First-principles data

Compound & Space group & Theory & Formation energy [eV/atom] \\
\hline
triclinic ZnVC & P1 & r²SCAN & -0.3 \\
triclinic MoNb2O7 & P1 & r2SCAN+rVV10 & -2.6 \\